PBEsol run on single W adatom on the Cu(100) surface alloy with 25 at.% Co in the outermost layer (remark: a lower site may have been missed; the adatom is metastable, as it's lower once it enters or rearranges the surface; functionals disagree on its spin; the added element's arrangement is assumed) finished: nearest-neighbor Co distance at the lowest-energy site = 2.09 Å, Δz from the clean surface's topmost atom, at the most stable binding site = 1.44 Å, q_Bader at the most stable adsorption site = 0.37 e, Hirshfeld spin moment (absolute value) of the adsorbed atom at its global-minimum adsorption site = 0.55 μ_B
RPBE run on single Co adatom on fcc Co(111) finished: nearest-neighbor Co distance at the lowest-energy site = 2.27 Å, Δz from the clean surface's topmost atom, at the most stable binding site = 1.73 Å, q_Bader at the most stable adsorption site = 0.07 e, Hirshfeld spin moment (absolute value) of the adsorbed atom at its global-minimum adsorption site = 2.15 μ_B, energy in the hcp hollow less that in the fcc hollow = -0.095 eV
PBEsol run on a single Co adatom on Ta(110) with Co in a quarter of its top layer (remark: it's partly embedded in the top layer; functionals disagree on its spin; the added element's arrangement is assumed) finished: nearest-neighbor Co distance at the lowest-energy site = 2.17 Å, Δz from the clean surface's topmost atom, at the most stable binding site = 0.12 Å, q_Bader at the most stable adsorption site = -0.75 e, Hirshfeld spin moment (absolute value) of the adsorbed atom at its global-minimum adsorption site = 0.00 μ_B